First-principles data

Compound	Space group	Method	Bulk modulus [GPa]
Pb₂Sb₂Te₄S	P3̄m1	r²SCAN+rVV10	36